- Cs3Sr2CaCl9 [P-3m1]: r2SCAN+rVV10 average Bader volume per Cs atom 42.1 Å^3, average Bader volume per Sr atom 17.7 Å^3, average Bader volume per Ca atom 12.6 Å^3, average Bader volume per Cl atom 36.8 Å^3
- Ta5Mn24 [I-43m]: r²SCAN average Bader volume per Ta atom 16.5 Å^3, average Bader volume per Mn atom 13.7 Å^3
- YAu4ZnAl2 [R-3m]: r²SCAN average Bader volume per Y atom 15.3 Å^3, average Bader volume per Au atom 25.5 Å^3, average Bader volume per Zn atom 11.0 Å^3, average Bader volume per Al atom 8.6 Å^3
- Sr2CuUS5 [Cmc2_1]: r²SCAN average Bader volume per Sr atom 18.9 Å^3, average Bader volume per Cu atom 13.3 Å^3, average Bader volume per U atom 18.4 Å^3, average Bader volume per S atom 28.6 Å^3
- Sr2RhN2 [I4/mmm]: r²SCAN average Bader volume per Sr atom 18.0 Å^3, average Bader volume per Rh atom 24.1 Å^3, average Bader volume per N atom 17.4 Å^3
- NbCoCuGa [F-43m]: r²SCAN average Bader volume per Nb atom 13.6 Å^3, average Bader volume per Co atom 13.7 Å^3, average Bader volume per Cu atom 12.4 Å^3, average Bader volume per Ga atom 13.6 Å^3
- Pb2HgO2Cl2 [C2/m]: r2SCAN+rVV10 average Bader volume per Pb atom 23.1 Å^3, average Bader volume per Hg atom 20.6 Å^3, average Bader volume per O atom 13.3 Å^3, average Bader volume per Cl atom 28.6 Å^3
- Sc3CoGe3 [C2/m]: r²SCAN average Bader volume per Sc atom 11.8 Å^3, average Bader volume per Co atom 15.4 Å^3, average Bader volume per Ge atom 24.1 Å^3
- Mg3NbRh4 [I4/mmm]: r²SCAN average Bader volume per Mg atom 5.1 Å^3, average Bader volume per Nb atom 13.1 Å^3, average Bader volume per Rh atom 22.8 Å^3
- NaAcW2O8 [I-4]: r²SCAN average Bader volume per Na atom 9.0 Å^3, average Bader volume per Ac atom 20.8 Å^3, average Bader volume per W atom 10.4 Å^3, average Bader volume per O atom 15.6 Å^3
- calcite-type magnesium carbonate: r²SCAN average Bader volume per Mg atom 4.8 Å^3, average Bader volume per C atom 2.8 Å^3, average Bader volume per O atom 13.0 Å^3
- Sc2I3 [C2/m]: r2SCAN+rVV10 average Bader volume per Sc atom 17.4 Å^3, average Bader volume per I atom 45.5 Å^3
- SrIrAs [P2_13]: r²SCAN average Bader volume per Sr atom 19.4 Å^3, average Bader volume per Ir atom 28.1 Å^3, average Bader volume per As atom 22.4 Å^3
- Au4SiP8 [I41/a]: r²SCAN average Bader volume per Au atom 23.1 Å^3, average Bader volume per Si atom 8.9 Å^3, average Bader volume per P atom 18.2 Å^3
- WO(P2O7) [Pnma]: r²SCAN average Bader volume per W atom 8.9 Å^3, average Bader volume per P atom 2.9 Å^3, average Bader volume per O atom 16.5 Å^3
- MgCr2O6 [Amm2]: r2SCAN+U average Bader volume per Mg atom 5.1 Å^3, average Bader volume per Cr atom 7.2 Å^3, average Bader volume per O atom 17.3 Å^3
- Fe3Ni4Rh [Pmma]: r²SCAN average Bader volume per Fe atom 10.6 Å^3, average Bader volume per Ni atom 11.4 Å^3, average Bader volume per Rh atom 14.9 Å^3
- TiRuRh6 [P4/mmm]: r²SCAN average Bader volume per Ti atom 8.9 Å^3, average Bader volume per Ru atom 13.6 Å^3, average Bader volume per Rh atom 14.7 Å^3
- SnVF2 [C2/m]: r2SCAN+U+rVV10 average Bader volume per Sn atom 35.6 Å^3, average Bader volume per V atom 10.9 Å^3, average Bader volume per F atom 14.3 Å^3
- MgCu6Zn6 [Immm]: r²SCAN average Bader volume per Mg atom 6.4 Å^3, average Bader volume per Cu atom 13.5 Å^3, average Bader volume per Zn atom 14.7 Å^3
- CoTi3Te6 [R-3]: r²SCAN average Bader volume per Co atom 13.1 Å^3, average Bader volume per Ti atom 11.2 Å^3, average Bader volume per Te atom 33.5 Å^3
- La6SnP4 [Cmcm]: r2SCAN+rVV10 average Bader volume per La atom 25.2 Å^3, average Bader volume per Sn atom 48.0 Å^3, average Bader volume per P atom 32.7 Å^3
- dehydroxylated pyrophyllite (Al2Si4O11): r2SCAN+rVV10 average Bader volume per Al atom 3.3 Å^3, average Bader volume per Si atom 2.7 Å^3, average Bader volume per O atom 17.4 Å^3
- Pd2Au2In [C2/m]: r²SCAN average Bader volume per Pd atom 16.3 Å^3, average Bader volume per Au atom 18.5 Å^3, average Bader volume per In atom 14.7 Å^3